DFT results

HSE06 ΔSCF on r²SCAN geometries run on monoclinic ZrO2, complex of an Al-on-Zr substitution and a Ge-on-Zr substitution (AlZr–GeZr), charge -3, atom: Al with 6 O at 1.86 to 2.07 Å, part of the defect (remark: such values missed their lab check, which had only other elements) finished: Al 2p core-level shift with respect to Al_Zr in the -1 charge state = -0.41 eV
LAK ΔSCF on r²SCAN geometries run on amorphous HfO2 sandwiched between Ti3AlC(001) electrodes, Al atom (bonded to 8 Ti at 2.69 to 3.12 Å, 1 Hf at 2.79 Å and 1 La at 3.18 Å; bonded to the added La; in the electrode's outer plane) at La on Hf's site (2.7 Å into the amorphous HfO2 from the electrode's outer plane) in a stack (remark: atoms' shifts narrowly missed their lab check; one small model of the interface; the stack's own moments are left out; the frozen core made Al's shifts 12% off in test molecules) finished: Al 2p core-level shift (CLS) referenced to the same atom in the defect-free cell = -0.07 eV
r²SCAN ΔSCF on HSE06 geometries run on Al2O3 on (0001)-oriented SiC (4H polytype), Al atom (bonded to 2 O at 1.74 to 1.78 Å and 1 C at 1.90 Å; 2.9 Å from the defect's centre; 0.4 Å into the amorphous Al2O3 from the interface at the C face (000-1) of 4H-SiC) at an O vacancy (charge +2; 1.8 Å into the amorphous Al2O3 from the interface at the C face (000-1) of 4H-SiC) in a stack (remark: atoms' shifts narrowly missed their lab check; one small model of the interface; includes a wider rearrangement of the stack; atoms move off their sites; the frozen core made Al's shifts 12% off in test molecules) finished: Al 2p core-level shift (CLS) referenced to the same atom in the defect-free cell = 0.90 eV
HSE06 ΔSCF on r²SCAN geometries run on rhombohedral LaAlO3, Sc-on-Al substitution (ScAl), charge 0, atom: Al with 6 O at 1.84 to 1.92 Å, 3.8 Å from the defect (remark: such values missed their lab check, which had only other elements) finished: ΔBE(Al 2p) vs. defect-free bulk = -0.15 eV
PBEsol ΔSCF on r²SCAN geometries run on zircon (ZrSiO4), complex of an Al-on-Si substitution and a H interstitial defect (Al_Si–H_i), charge 0, atom: Al with 4 O at 1.70 to 1.80 Å, part of the defect (remark: such values missed their lab check, which had only other elements) finished: Al 2p core-level shift with respect to Al_Si in the -1 charge state = 0.75 eV
PBEsol ΔSCF on HSE06 geometries run on a-Al2O3/β-Ga2O3(-201), Al atom (bonded to 4 O at 1.78 to 1.91 Å and 1 Al at 2.75 Å; 1.8 Å from the defect's centre; 4.0 Å into the amorphous Al2O3 from the interface) at an O vacancy (charge 0; 2.6 Å into the amorphous Al2O3 from the interface) in a stack (remark: atoms' shifts narrowly missed their lab check; one small model of the interface; the glass has partly ordered; the frozen core made Al's shifts 12% off in test molecules) finished: Al 2p core-level shift with respect to the mean binding energy in the interior of a-Al2O3 without the defect = -0.51 eV, initial-state contribution to the Al 2p core-level shift relative to the mean line position inside defect-free amorphous Al2O3 = -0.02 eV, final-state contribution to the Al 2p core-level shift relative to the mean line inside defect-free amorphous Al2O3 = -0.49 eV
HSE06 ΔSCF run on Al2O3-covered Al0.25Ga0.75N(0001), Al atom (bonded to 3 N at 1.87 to 1.93 Å; 1.9 Å from the defect's centre; 3.5 Å into the Al0.25Ga0.75N from the interface at the Ga face (0001) of Al0.25Ga0.75N) at an N vacancy (charge 0; spin moment 1 μB; 4.0 Å into the Al0.25Ga0.75N from the interface at the Ga face (0001) of Al0.25Ga0.75N) in a stack (remark: atoms' shifts narrowly missed their lab check; one small model of the interface; the glass has partly ordered; the mean of any spin-split line; includes a move of the unpaired electrons, which photoemission may not show; the frozen core made Al's shifts 12% off in test molecules) finished: Al 2p core-level shift (CLS) referenced to the same atom in the defect-free cell = 0.03 eV
r²SCAN ΔSCF on HSE06 geometries run on a-Al2O3 on a-SiO2, Al atom (bonded to 3 O at 1.67 to 1.78 Å and 1 F at 1.76 Å; bonded to the added F; 1.2 Å into the amorphous Al2O3 from the interface) at an O vacancy with added 2 F (charge 0; 1.8 Å into the amorphous Al2O3 from the interface) in a stack (remark: atoms' shifts narrowly missed their lab check; one small model of the interface; includes a wider rearrangement of the stack; the frozen core made Al's shifts 12% off in test molecules) finished: Al 2p core-level shift (CLS) referenced to the same atom in the defect-free cell = 0.57 eV
PBEsol ΔSCF on r²SCAN geometries run on α-Al2O3 [R-3c, No. 167], complex of a Cl-on-O substitution and a Zn-on-Al substitution (ClO–ZnAl), charge 0, atom: Al with 5 O at 1.78 to 2.01 Å and 1 Cl at 2.13 Å, 2.1 Å from the defect (remark: such values missed their lab check, which had only other elements) finished: ΔBE(Al 2p) vs. defect-free bulk = 0.01 eV
HSE06 ΔSCF on r²SCAN geometries run on cubic Sc2O3 [Ia-3, No. 206], complex of an Al-on-Sc substitution and a Zr-on-Sc substitution (AlSc–ZrSc), charge +1, on the Sc site with 6 O at 2.12 Å and the Sc site with 6 O at 2.08 to 2.16 Å, atom: Al with 6 O at 1.94 to 2.01 Å, part of the defect (remark: such values missed their lab check, which had only other elements) finished: Al 2p core-level shift with respect to Al_Sc in the 0 charge state = 0.25 eV
PBEsol ΔSCF on HSE06+D3(BJ) geometries run on amorphous Al2O3/monolayer MoS2 stack, Al atom (bonded to 4 O at 1.81 to 1.85 Å and 1 F at 2.04 Å; bonded to the added F; 3.0 Å into the amorphous Al2O3 from the interface) at an O dangling bond (backed by two Al) with F in place of the O (charge 0; 2.0 Å into the amorphous Al2O3 from the interface) in a stack (remark: atoms' shifts narrowly missed their lab check; one small model of the interface; the frozen core made Al's shifts 12% off in test molecules) finished: Al 2p core-level shift with respect to the mean binding energy in the interior of a-Al2O3 without the defect = 0.29 eV, initial-state contribution to the Al 2p core-level shift relative to the mean line position inside defect-free amorphous Al2O3 = 0.20 eV, final-state contribution to the Al 2p core-level shift relative to the mean line inside defect-free amorphous Al2O3 = 0.09 eV